{"formula": "B2 HfOs", "case": "189Os Mössbauer spectrum", "xc": "r²SCAN", "Os isomer shift relative to a ¹⁸⁹Ir source [mm/s]": -0.70, "eQV_zz(Os) [mm/s]": 0.00}
{"formula": "ScHf₂Ni₄Si₄", "sg": "No. 71", "xc": "r²SCAN", "electron occupation of the 3d subshell per scandium atom": 2.0, "occupied Sc 3d band center relative to the Fermi level [eV]": -2.22, "electron occupation of the 5d subshell per hafnium atom": 3.2, "occupied Hf 5d band center relative to the Fermi level [eV]": -3.20, "electron occupation of the 3d subshell per nickel atom": 8.8, "occupied Ni 3d band center relative to the Fermi level [eV]": -2.47}
{"formula": "Rb2LiLuBr6", "sg": "Fm-3m", "xc": "r2SCAN+rVV10", "pressure derivative of the band gap [meV/GPa]": -48.4, "theoretical band gap volume deformation potential [eV]": 1.12, "theoretical slope of the minimum direct gap vs. ln(V/V0) [eV]": 1.12, "K [GPa]": 23.2}
{"formula": "Fe₃Ni₁₂Ru", "sg": "No. 123", "xc": "r²SCAN", "nearest-neighbour Fe–Ni distance [Å]": 2.48, "shortest Ni–Ni bond length [Å]": 2.48, "nearest-neighbour Ni–Ru distance [Å]": 2.50}